DFT results

[hybrid DFT (HSE06)] orthorhombic PtFr2Te2 (Immm), neutral Pt vacancy, 35-atom simulation cell: computed energy gap between occupied and unoccupied states = 0.763 eV, cell spin magnetic moment = 2 Bohr magnetons, maximum local spin moment = 0.247 Bohr magnetons
[r2SCAN+D3(BJ)] rhombohedral PdPt3S8 (R-3m), atomically thin sheet, 1L: computed energy band gap = 1.44 eV
[DFT (r2SCAN)] orthorhombic GaLi3Cs2O4 (Ibam), Mn atom occupying a Li lattice site (site 2 of 2), site fraction 1/12: substitution energy = 3.22 eV
[SOGGA] CaTiF6 (Fm-3m): computed minimum direct band gap = 4.910 eV
[hybrid DFT (HSE06)] orthorhombic GaInLa3 (Fmmm): computed energy band gap = 0.00 eV
[rev-vdW-DF2] hexagonal CaBSi (P-6m2), C atom occupying a B lattice site, 8.33% C doping: D(E) averaged from about 0.4 eV below to about 0.4 eV above EF = 0.310 states/eV per atom
[DFT (r2SCAN)] monoclinic Ni2Co5Fe3 (Cm), Ru atom occupying a Fe lattice site (site 1 of 3), site fraction 1/9: D(E) averaged from about 0.4 eV below to about 0.4 eV above EF = 0.864 states/eV per atom, near-EF spin polarization = -63.40 %, cell spin magnetic moment = 52.52 Bohr magnetons, maximum local spin moment = 2.771 Bohr magnetons
[LAK] rhombohedral ordered CdS0.5Te0.5 (R3m), (11-20) facet, film thickness 8.7 Å: CBM depth below vacuum = 3.89 eV
[DFT (r2SCAN)] Sc5SbTe4 (I4/m): a-axis length = 9.318 Å, c-axis length = 5.879 Å
[optB88-vdW] orthorhombic IrZrP (Pnma), (100) facet, film thickness 16.2 Å: work function φ = 4.33 eV
[MS0] tetragonal Hf3Mg5 (P4/mmm), (110) facet, film thickness 6.6 Å: computed energy band gap = 0.00 eV
[DFT (PBEsol)] tetragonal NiCo4Ru5 (P4/m): D(E) averaged from about 0.4 eV below to about 0.4 eV above EF = 1.355 states/eV per atom, near-EF spin polarization = -0.29 %, maximum local spin moment = 0.745 Bohr magnetons
[DFT (LDA)] trigonal AlFe2 (P-3m1), (0001) facet, film thickness 12.7 Å: D(E) averaged from about 0.2 eV below to about 0.2 eV above EF = 0.744 states/eV per atom, near-EF spin polarization = -21.93 %, maximum local spin moment = 2.226 Bohr magnetons, magneto-crystalline anisotropy energy per atom (positive values indicate an easy axis) = -0.071 meV per atom, areal magnetocrystalline anisotropy energy density of the film (easy axis positive) = -1.257 mJ/m², local orbital moment on the most magnetic species = 0.046 Bohr magnetons
[DFT (PBEsol)] K2NiF4-type Ca2SiO4 (I4/mmm), (100) surface, 5.3 Å film: CBM depth below vacuum = 1.78 eV
[hybrid DFT (HSE06)] monoclinic Ag2SiSe3 (P2_1/c), (010) facet, film thickness 3.4 Å: ionisation energy = 6.07 eV
[DFT (PBEsol)] tetragonal Al5AgTi2 (P4/mmm): D(E) averaged from about 0.4 eV below to about 0.4 eV above EF = 0.440 states/eV per atom
[DFT (LDA)] CsUAuTe3 (Cmcm), (110) surface, 4.2 Å film: magnetization M = 0.33 μB/atom
[hybrid DFT (HSE06)] orthorhombic In3Ag13 (Amm2), Sn atom occupying an In lattice site (next to 11 Ag and 1 In), site fraction 1/6: substitution energy = 0.30 eV
[DFT (r2SCAN)] YIrZn (P31m), Cd substituting for Zn, 1 in 9: substitution energy = 0.43 eV
[hybrid DFT (HSE06)] rhombohedral HfBaS3 (R-3c): me* = 0.33 mₑ
[rVV10] rhombohedral Te4O9 (R-3), Hf atom occupying a Te lattice site (6-fold site), site fraction 1/16: substitution energy = -5.09 eV
[hybrid DFT (HSE06)] Ba2NiTe4O10Cl2 (P-1), neutral O vacancy (site 1 of 5), 38-atom cell: computed largest eigenvalue gap in the neighborhood of the Fermi level = 3.098 eV, computed energy gap between occupied and unoccupied states = 3.098 eV, cell spin magnetic moment = 4 Bohr magnetons, maximum local spin moment = 1.724 Bohr magnetons
[hybrid DFT (HSE06)] Ti4MnRh3 (P4/mmm), (110) surface, 10.5 Å film: D(E) averaged from about 0.2 eV below to about 0.2 eV above EF = 0.481 states/eV per atom
[DFT (r2SCAN)] tetragonal AlPt2Pd (P4/mmm): average volume per atom = 14.7 Å³/atom
[DFT (r2SCAN)] orthorhombic MgSrGe3 (Cmcm), (001) facet, film thickness 8.1 Å (remark: doubtful): work function φ = 3.95 eV
[BEEF-vdW] MoV2, (110) surface slab, approximately 11 Å thick, with Si on the outermost V sites: work function φ = 4.42 eV
[WC] RbScS2 (R3m): computed energy band gap = 1.77 eV
[DFT (LDA)] tetragonal Zn4Hg3S7 (I-4m2), neutral Hg vacancy (site 1 of 2), 28-atom simulation cell (remark: doubtful): cell spin magnetic moment = 0.475 Bohr magnetons, maximum local spin moment = 0.083 Bohr magnetons
[HSE06+D3(BJ)] HfTaSe2Te2 (P2/m), sheet, 2 layers: computed energy band gap = 0.00 eV
[DFT (r2SCAN)] LiBeAs (P63mc), (11-20) surface, 5.8 Å film: CBM depth below vacuum = 3.75 eV
[DFT (r2SCAN)] orthorhombic V3NbTa4C8 (Pmm2), neutral Ta vacancy (site 1 of 3), 32-atom supercell, referenced to the pure elements: defect formation energy = 4.38 eV
[PBEsol+SOC] GdPtP (P-6m2), (11-20) surface, 4.1 Å film: magnetization M = 2.33 μB/atom